| Crystal | Space group | System | Functional | Remark | Result |
|---|---|---|---|---|---|
| monoclinic hafnium titanium germanide (HfTiGe$_{2}$) | No. 11 | - | PBE+SOC | doubtful: it includes the strain energy of another functional's geometry | formation enthalpy -0.59 eV per atom |
| VSn4S9Se | P3m1 | - | r²SCAN | doubtful: it includes the strain energy of another functional's geometry | formation enthalpy -0.55 eV per atom |
| trigonal RuIr$_{2}$Ni intermetallic | No. 156 | - | MACE-MPA-0 (machine-learned potential) | - | G$_{H}$ 146.0 GPa; Hill-averaged Young's modulus 378.8 GPa; C$_{11}$ 581.6 GPa; C$_{12}$ 234.8 GPa; C$_{13}$ 190.4 GPa; C$_{33}$ 445.3 GPa |
| orthorhombic AuZn$_{2}$Ga$_{2}$ intermetallic | No. 37 | -0.5% biaxial strain in the (010) plane | GGA-PBE | - | strain energy 0.459 meV per atom |
| trigonal yttrium scandium indium nitride (YScInN$_{3}$) | No. 156 | +3% shear strain between [11-20] and [1-100] | GGA-PBE | doubtful | electron effective mass m* 0.47 m₀ |
| tetragonal Ga$_{2}$S$_{2}$Te | No. 109 | +2.4% biaxial strain in the (001) plane | GGA-PBEsol | - | min. optical phonon freq. at Γ (imag. as negative) 42.88 cm^-1; direction-averaged optical dielectric constant 6.644; mean long-wavelength refractive index 2.578; linear birefringence (e-ray index minus o-ray index) -0.118 |
| orthorhombic TaNb$_{3}$AsP$_{3}$ | No. 25 | - | AM05 | doubtful: it includes the strain energy of another functional's geometry | formation enthalpy -0.99 eV per atom |
| RuIrSi4 | R-3m | - | GGA-PBE | - | crystal density 7.272 g/cm³; mean distance d$_{avg}$ of the 8 nearest atoms from the Ir site 2.478 Å |
| C3Si5 | C2/c | - | GGA-PBE | - | orientationally averaged effective hole mass (harmonic average) 0.411 m₀ |
| trigonal Zn$_{3}$S$_{2}$Se | No. 156 | +3% biaxial strain in the (0001) plane | GLLB-SC | - | orientationally averaged effective hole mass (harmonic average) 0.437 m₀ |
| InAl5 | C2/m | - | GGA-PBEsol | - | min. optical phonon freq. at Γ (imag. as negative) 77.35 cm^-1 |
| cubic SrScIr$_{4}$ intermetallic | No. 216 | +3% biaxial strain in the (001) plane | GGA-PBE | - | near-Fermi-level density of states (DOS, window half-width ≈ 0.2 eV) 0.794 states/eV per atom |
| hexagonal strontium copper phosphide (SrCuP) | No. 194 | - | GGA-PBE | - | formation enthalpy -0.84 eV per atom |
| α-Na$_{2}$MgPb | - | - | GGA-PBE | - | formation enthalpy -0.15 eV per atom |
| Cd2SeTe | R3m | - | optB88-vdW | - | atomic volume 32.8 Å³ per atom |
| rhombohedral manganese nickel titanium oxide (MnNi$_{2}$TiO$_{6}$) | No. 146 | - | GGA-PBE | - | maximum local spin moment 2.123 μB |